DFT results

Q: What does optB88-vdW give for a (10-10)-oriented Hf2AlB6 surface (P6/mmm, No. 191) (13.9-Å-thick slab) (remark: doubtful: it includes the strain energy of another functional's geometry)?
A: The surface energy is 3.38 J/m².

Q: What does DFT-PBEsol give for a (100)-oriented HfZr2TiO8 surface (Imm2, No. 44) (10.1-Å-thick slab) (remark: doubtful: a label or description may not fit the structure that was computed)?
A: The surface energy is 1.04 J/m².

Q: What does DFT-PBEsol give for a (110)-oriented Li2ZnSi surface (F-43m, No. 216) (6.3-Å-thick slab)?
A: The surface energy is 0.88 J/m².

Q: What does DFT (LDA) give for the (110) surface of Ca2Zn3Ge (Pmc21) (7.6 Å film) (remark: doubtful: it includes the strain energy of another functional's geometry)?
A: The surface energy is 1.58 J/m².

Q: What does PET-OMAD-S (machine-learned potential) give for a (100)-oriented AuCu surface (I41/amd, No. 141) (11.3-Å-thick slab)?
A: The surface energy is 1.46 J/m².

Q: What does HISS give for a (001)-oriented MgScPt surface (Pnma, No. 62) (12.4-Å-thick slab) (remark: doubtful: it includes the strain energy of another functional's geometry)?
A: The surface energy is 1.33 J/m².

Q: What does DFT-PBEsol give for the (100) surface of TiNb3C2N2 (I4/mmm) (6.6 Å film)?
A: The surface energy is 1.62 J/m².

Q: What does DFT-PBEsol give for the (10-10) surface of Cs3Rb2CuSb2 (R-3m) (9.0 Å film) (remark: doubtful: the cells may differ in a second way, such as a distortion that only some of them made, so their differences needn't come from the stated change)?
A: The surface energy is 0.30 J/m².

Q: What does DFT-HSE06 give for a (10-10)-oriented In5AlAs6 surface (P31m, No. 157) (19.1-Å-thick slab)?
A: The surface energy is 0.49 J/m².

Task: estimate the HSEsol result for a (110)-oriented PtGe2 surface (Pnnm, No. 58) (4.2-Å-thick slab) (remark: doubtful: it includes the strain energy of another functional's geometry).
Answer: surface energy 1.19 J/m²

Q: What does MACE-MPA-0 (machine-learned potential) give for a (100)-oriented orthorhombic AgAlO2 surface (8.0-Å-thick slab)?
A: The surface energy is 0.96 J/m².

Q: What does optPBE-vdW give for a (10-10)-oriented BaY2S3 surface (P-3m1, No. 164) (13.8-Å-thick slab) (remark: doubtful: it includes the strain energy of another functional's geometry)?
A: The surface energy is 1.25 J/m².

Q: What does DFT-HSE06 give for a (11-20)-oriented BeCd4SSe4 surface (R3m, No. 160) (8.2-Å-thick slab)?
A: The surface energy is 0.22 J/m².

Task: estimate the DFT-r2SCAN result for a (100)-oriented Pd4Sn surface (Fdd2, No. 43) (4.8-Å-thick slab) (remark: doubtful: the cells may differ in a second way, such as a distortion that only some of them made, so their differences needn't come from the stated change).
Answer: surface energy 1.19 J/m²

Q: What does DFT-PBEsol give for a (10-10)-oriented Ni2In-type FeNiGe surface (10.4-Å-thick slab) (remark: not the ground state)?
A: The surface energy is 1.76 J/m².

Q: What does BEEF-vdW give for a (110)-oriented Y3CuZn2 surface (P4/mmm, No. 123) (9.8-Å-thick slab) (remark: doubtful: it includes the strain energy of another functional's geometry)?
A: The surface energy is 1.10 J/m².